{"formula": "B3 Ru2", "sg": "P63/mmc", "case": "under 5 GPa pressure", "xc": "r2SCAN", "density of states within about 0.2 eV of the Fermi level [states/eV per atom]": 0.186}
{"formula": "ZrNiGe", "sg": "P4/nmm", "case": "at 15 GPa", "xc": "PBEsol+SOC", "density of states within about 0.2 eV of the Fermi level [states/eV per atom]": 0.497}
{"formula": "Al1 In1 P1 Sb1", "sg": "P21/m", "case": "(001) in-plane biaxial strain of +1%", "xc": "r2SCAN", "density of states within about 0.2 eV of the Fermi level [states/eV per atom]": 0.285, "energy relative to the unstrained cell [meV/atom]": 1.203, "mean in-plane stress, positive in tension [GPa]": 0.865}
{"formula": "Eu1 Pd5", "sg": "P6/mmm", "case": "(0001) in-plane biaxial strain of +1%", "xc": "PBEsol", "density of states within about 0.2 eV of the Fermi level [states/eV per atom]": 2.712, "spin polarisation near the Fermi level [%]": 67.63, "largest spin moment on one atom [μB]": 6.412, "energy relative to the unstrained cell [meV/atom]": 2.132, "mean in-plane stress, positive in tension [GPa]": 2.137}
{"formula": "VMo2", "sg": "P21/m", "xc": "WC", "density of states within about 0.2 eV of the Fermi level [states/eV per atom]": 0.626}
{"formula": "Ge5 Si1 Ta1 Ti2", "sg": "C2", "xc": "rev-vdW-DF2", "density of states within about 0.2 eV of the Fermi level [states/eV per atom]": 0.328}
{"formula": "Ag1 Ga2 Pd1", "sg": "P4/mmm", "xc": "LDA", "density of states within about 0.2 eV of the Fermi level [states/eV per atom]": 0.323}
{"formula": "Ba1 Cu2 Pt3", "sg": "P6/mmm", "case": "-1.2% uniaxial strain parallel to [0001]", "xc": "PBEsol", "density of states within about 0.2 eV of the Fermi level [states/eV per atom]": 0.558, "energy relative to the unstrained cell [meV/atom]": 1.921, "uniaxial stress, positive in tension [GPa]": -2.176}
{"formula": "Au2 In1 Sn1", "sg": "Pmmn", "case": "starting from the P21/m structure", "xc": "LDA", "density of states within about 0.2 eV of the Fermi level [states/eV per atom]": 0.328}
{"formula": "Ir1 Mo3 Pt1 Ti1 W2", "sg": "Pm", "xc": "r2SCAN", "density of states within about 0.2 eV of the Fermi level [states/eV per atom]": 0.912}
{"formula": "Ir2 Mo5 Ti1", "sg": "P-4m2", "xc": "PBEsol", "density of states within about 0.2 eV of the Fermi level [states/eV per atom]": 1.016}
{"formula": "rock-salt mercury sulfide", "xc": "vdW-DF3-opt1", "density of states within about 0.2 eV of the Fermi level [states/eV per atom]": 0.482, "mean Fermi velocity [10⁵ m/s]": 5.813, "shear modulus (Hill average) [GPa]": 18.92, "Young's modulus (Hill average) [GPa]": 52.55, "energy relative to the P3221 structure [meV/atom]": 112.7, "Poisson's ratio (Hill average)": 0.389}
{"formula": "Bi1 Cu3 Te4", "sg": "P-43m", "xc": "SOGGA", "density of states within about 0.2 eV of the Fermi level [states/eV per atom]": 0.580}
{"formula": "Fe4 Re1 V5", "sg": "P4/mmm", "xc": "rVV10", "density of states within about 0.2 eV of the Fermi level [states/eV per atom]": 1.162, "spin polarisation near the Fermi level [%]": 58.34, "shear modulus (Hill average) [GPa]": 80.91, "Young's modulus (Hill average) [GPa]": 215.8, "elastic constant C11 [GPa]": 328.6, "elastic constant C12 [GPa]": 172.5}
{"formula": "Al2 C2 Cr3 Zr1", "sg": "P3m1", "xc": "SCAN", "density of states within about 0.2 eV of the Fermi level [states/eV per atom]": 0.581}
{"formula": "Co3 Ni3 Ru1", "sg": "R3m", "xc": "r²SCAN+rVV10", "remark": "doubtful: the average over energy may be far from the value at the Fermi level itself, and can even change the other way", "density of states within about 0.2 eV of the Fermi level [states/eV per atom]": 1.125}